Simulation summary

formula  symmetry  method  unscreened Drude plasma frequency ħω_p [eV]  lowest principal unscreened plasma frequency [eV]  lowest bulk plasmon energy [eV]  total solar absorptance of an opaque surface [%]  visible light transmittance of a 10 nm film [%]  hyperbolic bandwidth [eV]
intermetallic Y$_3$Rh$_3$InSn$_2$  No. 38  r²SCAN  3.28  2.81  14.15  47  26  0.00